First-principles data

Calculations on an O atom (bonded to 2 Hf at 1.99 to 2.02 Å with an angle of 153°; 1.7 Å from the defect's centre; 2.4 Å into the amorphous HfO2 from the interface) at an O vacancy (charge +2; 2.1 Å into the amorphous HfO2 from the interface) in a stack of a-HfO₂/ML-MoS₂ with r²SCAN ΔSCF on HSE06+D3(BJ) geometries (remark: atoms' shifts narrowly missed their lab check; one small model of the interface; not converged with the cell's size) yield an O 1s core-level shift (CLS) referenced to the same atom in the defect-free cell of 0.30 eV.

With r²SCAN ΔSCF on r²SCAN+rVV10 geometries, we obtain for an O atom (in CH3O3S; bonded to S; accepting 2 H bonds from O) of the adsorbed product of the step OH* + MeSO3H → O3SMe* + H2O on α-cristobalite SiO2(101) with 4.9 single silanols per nm² (coverage 0.61 per nm²) (remark: not checked against measurements; the product may have lower forms) an O 1s CLS w.r.t. the S-bound O site of gas-phase MsOH of -0.01 eV, an initial-state part of the O 1s shift (relative to O bonded to S in gaseous MeSO3H) of 0.98 eV and a final-state (screening) part of the O 1s shift (relative to O bonded to S in gaseous MeSO3H) of -0.99 eV.

With r²SCAN ΔSCF on r²SCAN+rVV10 geometries, we obtain for an O atom (in C5MoO5; bonded to C; O-C 1.14 Å) of reacted Mo(CO)6 (split into C5MoO5 (on Si) and CO (on Si)) on unpassivated silicon (100) in the p(2×2) tilted-dimer structure (adsorbed at an areal density of 0.85/nm²) (remark: not checked against measurements; other products may be lower; less sure, as electrons probably drifted into a level that the hole pulls down) a core-level O 1s binding-energy shift (relative to O bonded to C in gaseous hexacarbonylmolybdenum) of -1.11 eV and a final-state (screening) part of the O 1s shift (relative to O bonded to C in gaseous hexacarbonylmolybdenum) of -1.64 eV.

Calculations on an O atom (of a hydroxyl; neighbours Ga at 1.92 Å (which has 3 O), In at 2.32 Å (6 O), In at 2.34 Å (6 O); H at 0.970 Å; 0.97 Å from the defect) at an O vacancy holding two H (charge +2; as one H on metal and a hydroxyl; the missing O was bonded to 2 In and 2 Ga; nearest metals Ga at 2.0 Å, In at 2.2 Å, Ga at 2.2 Å, In at 2.7 Å and Ga at 3.4 Å) in a-InGaO (In:Ga = 3:1) with HSE06 ΔSCF on r²SCAN geometries (remark: a learned potential made the glass; without the cell's charged background, about 0.2 eV higher per unit of positive charge) yield an O 1s core-level binding energy shift relative to the O average in the defect-free film of 2.42 eV.

Calculations on an O atom (neighbours Ga at 1.82 Å (which has 4 O), Zn at 2.03 Å (4 O), In at 2.10 Å (6 O)) in amorphous InGaZnO4 (cooled at 3 K/ps) (defect-free, quenched sample 5) with HSE06 ΔSCF on r²SCAN geometries (remark: not checked against measurements; a learned potential made the glass) yield an O 1s core-level binding energy shift relative to the O average in the defect-free film of -0.05 eV.

With PBEsol ΔSCF on HSE06 geometries, we obtain for an O atom (bonded to 1 Al at 1.77 Å and 2 Hf at 2.03 to 2.17 Å; 0.2 Å into the amorphous Al2O3 from the interface) in a stack of HfO₂ on Al₂O₃ (both amorphous) (remark: atoms' shifts narrowly missed their lab check; one small model of the interface; the band offset between the layers probably has the wrong sign) an O 1s core-electron binding energy shift (ΔCEBE), with the a-HfO₂ interior average set to zero of 0.14 eV, an initial-state ΔBE(O 1s) vs. mean line in the a-HfO₂ interior of -0.21 eV and a final-state contribution to the O 1s core-level shift relative to the mean line inside the amorphous HfO₂ of 0.35 eV.

Calculations on an O atom (bonded to 1 Ti at 1.78 Å and 1 Hf at 1.96 Å with an angle of 127°; 1.6 Å into the monoclinic HfO2(010) from the electrode's outer plane) in a stack of monoclinic HfO2(010) between TiN(001) electrodes with 7.5 more O per nm² with PBEsol ΔSCF on r²SCAN geometries (remark: atoms' shifts narrowly missed their lab check; one small model of the interface; the shift's zero is unsure by a few tenths of an eV) yield an O 1s binding energy shift relative to the average in monoclinic HfO₂(010) at 3 to 5.5 Å from the metal of -1.15 eV, an O 1s initial-state shift with respect to the average binding energy in monoclinic HfO₂(010) at 3–5.5 Å from the metal of -0.42 eV and a screening part of the O 1s CLS vs. the mean line in m-HfO₂(010) at 3–5.5 Å from the metal of -0.73 eV.

Calculations on an O atom (in Cl2HHfO; bonded to H and Hf, and to Hf of the surface; accepting an H bond from O) of the adsorbed product of the step O-HfCl3* + H2O → O-HfCl2(OH)* + HCl (earlier: HfCl4 binds at O-H and loses Cl as HCl) on amorphous HfO₂ surface at a coverage of 6.7 OH per nm² (adsorbed at an areal density of 0.84/nm²) with PBEsol ΔSCF on r²SCAN+rVV10 geometries (remark: not checked against measurements; one small patch, and a learned potential made the glass; the product may have lower forms) yield an E_B(O 1s) − E_B(O 1s of O bonded to 2 H in gas-phase H₂O) of -3.44 eV.

Calculations on an O atom (neighbours Ga at 1.84 Å (which has 4 O), In at 2.13 Å (6 O), In at 2.19 Å (6 O); 2.58 Å from the defect) at interstitial H (charge -1; as H on metal; nearest metals In at 1.8 Å, Ga at 2.6 Å, Zn at 2.7 Å, Zn at 2.7 Å and In at 2.7 Å) in amorphous In-Ga-Zn oxide (In:Ga:Zn = 2:1:1) with LAK ΔSCF on r²SCAN geometries (remark: not checked against measurements; a learned potential made the glass; usually not the lowest form at this charge; includes a lasting rearrangement of the glass; without the cell's charged background, about 0.2 eV higher per unit of positive charge) yield an O 1s core-level binding energy shift relative to the O average in the defect-free film of -0.60 eV.

Calculations on the Sn-O pair (Sn_C–O_C) in carbon [Fd3̄m] (charge -2, atom: O with 1 C at 1.27 Å and 1 Sn at 1.82 Å, part of the defect) with r²SCAN ΔSCF (remark: such values missed their lab check) yield an O 1s core-level shift with respect to the oxygen interstitial in the 0 charge state of -4.44 eV, an O 1s initial-state CLS vs. O_i (q = 0) of -3.86 eV and a final-state relaxation contribution to the O 1s BE shift (reference: O interstitial at charge 0) of -0.58 eV.

Calculations on an O atom (bonded to 2 Si at 1.61 to 1.62 Å with an angle of 139°; 5.7 Å into the amorphous SiO2 from the interface) in a stack of SiO2 on Si(001) with PBEsol ΔSCF on HSE06 geometries (remark: atoms' shifts narrowly missed their lab check; one small model of the interface) yield an O 1s core-electron binding energy shift (ΔCEBE), with the a-SiO₂ interior average set to zero of -0.04 eV, an initial-state ΔBE(O 1s) vs. mean line in the a-SiO₂ interior of -0.03 eV and a final-state contribution to the O 1s core-level shift relative to the mean line inside the amorphous SiO₂ of -0.01 eV.

Calculations on an O atom (of a hydroxyl; neighbours Zn at 1.97 Å (which has 4 O), In at 2.11 Å (5 O); H at 0.967 Å; 0.97 Å from the defect) at interstitial H (charge +1; as a hydroxyl; nearest metals Zn at 2.5 Å, In at 2.6 Å, Ga at 2.6 Å, In at 3.3 Å and Ga at 3.4 Å) in amorphous indium gallium zinc oxide with an atomic ratio of In:Ga:Zn = 4:2:3 with HSE06 ΔSCF on r²SCAN geometries (remark: a learned potential made the glass; includes a lasting rearrangement of the glass; without the cell's charged background, about 0.2 eV higher per unit of positive charge) yield an O 1s core-level binding energy shift relative to the O average in the defect-free film of 1.31 eV.